| formula | case | functional | remark | result |
|---|---|---|---|---|
| amorphous Zr0.55Hf0.45O2 | - | r²SCAN with HSE06's shift | a learned potential made the glass | calculated Tauc gap 5.144 eV; refractive index at 633 nm 2.131 |
| amorphous In2O3-Al2O3-SnO2-ZnO (molar ratio 46.3:19:23.1:11.6) | - | r²SCAN with HSE06's shift | a learned potential made the glass | refractive index at 633 nm 2.015 |
| amorphous ZrO2-Al2O3-SiO2 (molar ratio 73.9:8.7:17.4) | - | r²SCAN with HSE06's shift | a learned potential made the glass | calculated Tauc gap 5.230 eV; refractive index at 633 nm 2.046 |
| amorphous Zr62Ni38 | - | r2SCAN meta-GGA | a learned potential made the glass; not converged | thermopower at 300 K 1.7 μV/K |
| amorphous Ga40O60 | Ge_Ga, averaged over sites, E_F = E_VBM, μ_Ge and μ_Ga from elemental Ge and α-Ga | r2SCAN meta-GGA | the same calculation in HSE06 failed its lab check; a learned potential made the glass | formation energy (charge +1) -0.71 eV; formation energy (charge 0) 2.31 eV; formation energy (charge -1) 4.68 eV |
| amorphous Si0.53Al0.47O1.24N0.35 | - | r²SCAN+rVV10 | a learned potential made the glass; this method failed its lab check; its conductivities tend to be low | Allen-Feldman thermal conductivity at 300 K 1.18 W/(m K); thermal diffusivity at 300 K 0.557 mm²/s |
| amorphous SiO2-SrO (molar ratio 84:16) | - | r²SCAN+rVV10 | a learned potential made the glass; this method failed its lab check; its conductivities tend to be low | Allen-Feldman thermal conductivity at 300 K 0.745 W/(m K); thermal diffusivity at 300 K 0.426 mm²/s |
| amorphous O71.43Ta28.57 | Hf_Ta | HSE06 hybrid DFT | this method failed its lab check; a learned potential made the glass; the carrier often lies away from the defect | standard deviation over sites of the transition level above valence band (-1/-2) 0.16 eV |
| amorphous Te52S28Ge20 | - | r²SCAN+rVV10 | a learned potential made the glass | harmonic heat capacity (500 K) 0.271 J/(g K); harmonic heat capacity (600 K) 0.273 J/(g K) |
| amorphous O60Y40 | electrons trapped by the film itself, mean of the individual site values | HSE06 hybrid DFT | this method missed its lab check; a learned potential made the glass; often inside a band | vertical level above valence band (charge -1 to -2) 5.74 eV; vertical level below conduction band (charge -1 to -2) -0.57 eV |
| amorphous W62Ni14Nb13Mo11 | - | r2SCAN meta-GGA | a learned potential made the glass | density 15.222 g/cm³; mean coordination 12.731; mean bond length 2.850 Å; formation energy 0.298 eV/atom |
| amorphous Al18.18O63.64Zr18.18 | Hf_Zr, mean of the individual site values | r2SCAN meta-GGA | the same calculation in HSE06 failed its lab check; a learned potential made the glass | transition level above valence band (+1/0) 0.17 eV; transition level above valence band (0/-1) 3.89 eV |
| amorphous Al42P26Si23Ti9 oxide | - | r²SCAN with HSE06's shift | a learned potential made the glass | calculated Tauc gap 4.657 eV; refractive index at 633 nm 1.566 |
| amorphous W70Si19Ti11 | - | r2SCAN meta-GGA | a learned potential made the glass; some cells are partly ordered | Kubo-Greenwood resistivity at 300 K 176 μΩ cm |
| amorphous Se55Te26Ge19 | - | r²SCAN+rVV10 | a learned potential made the glass | density 4.66 g/cm³ |
| amorphous Te55Se27Si11Sb7 | - | r²SCAN with HSE06's shift | a learned potential made the glass | refractive index at 1550 nm 3.948 |